First-principles data

With DFT (r2SCAN), we obtain for rubidium beryllium phosphate (Pna2₁) an average QTAIM charge of Rb of 0.89 e, an average QTAIM charge of Be of 1.78 e, an average QTAIM charge of P of 3.91 e and an average QTAIM charge of O of -1.64 e.
Calculations on Cs₂SrCaBr₆ (cesium strontium calcium bromide) (Fm3̄m) with r2SCAN+rVV10 yield a highest zero-field quadrupole resonance frequency of the Br nuclei of 20.4 MHz.
Calculations on Mg8Pt4B (Fd-3m) with DFT (r2SCAN) yield a N(EF) of 0.20 per eV per atom.
With r2SCAN+rVV10, we obtain for Au₂BiSb₂ (gold bismuth antimonide) (R3̄m) a Fermi-level DOS projected onto Au 5d orbitals (per eV per Au atom) of 0.11, a Fermi-level DOS projected onto Bi 6s orbitals (per eV per Bi atom) of 0.016, a Fermi-level DOS projected onto Bi 6p orbitals (per eV per Bi atom) of 0.61, a Fermi-level DOS projected onto Sb 5s orbitals (per eV per Sb atom) of 0.045 and a Fermi-level DOS projected onto Sb 5p orbitals (per eV per Sb atom) of 0.55.
Calculations on LuMn₂ intermetallic (Cmcm) with DFT (r2SCAN) yield a nearest-neighbour spacing d(Mn–Mn) of 2.64 Å and a minimum Lu–Mn interatomic distance of 3.06 Å.
Calculations on α-germanium nitride with hybrid DFT (HSE06) yield a calculated energy band gap of 3.80 eV.
Calculations on Bi₄InTe₇ (bismuth indium telluride) (P3̄m1) with r2SCAN+rVV10 yield a σ_abs/V for a small spherical nanoparticle in water at λ = 400–700 nm of 6.4 μm²/μm³ and a σ_abs/V for a small spherical nanoparticle in water at λ = 700–1350 nm of 2.2 μm²/μm³.
Calculations on Mg3MnO4 (Cmmm) with r2SCAN+U yield a magnetization M of 0.00 μB/atom.